DFT results

The (1 0 0) surface of NaIO$_3$ (Pnma) (9.6 Å thick film) was studied in HSE06, where its calculated energy band gap equals 5.09 eV.